Computed values

alpha-Al2O3 (R-3c), C on O's site next to Si on Al's site, charge 0, spin 1/2, about C1 symmetry, nucleus: Al with 5 O at 1.86 to 2.04 Å and 1 C at 2.00 Å, 2.0 Å from the atom with the most spin; HSE06 (remark: the isotropic part lacks core polarization); principal ²⁷Al hyperfine coupling of smallest magnitude: 27.5 MHz; aluminum-27 A-tensor principal value ranked second by magnitude: 27.9 MHz; principal ²⁷Al hyperfine coupling of largest magnitude: 43.0 MHz
wurtzite AlN (P63mc), Hf on Al's site next to Zr on Al's site, charge 0, spin 1, about Cs symmetry, nucleus: Al with 4 N at 1.86 to 1.90 Å, 3.2 Å from the atom with the most spin, mean of 2 alike; HSE06 (remark: the ground state is unsure; the isotropic part lacks core polarization); principal ²⁷Al hyperfine coupling of smallest magnitude: 2.20 MHz; aluminum-27 A-tensor principal value ranked second by magnitude: 2.76 MHz; principal ²⁷Al hyperfine coupling of largest magnitude: 3.72 MHz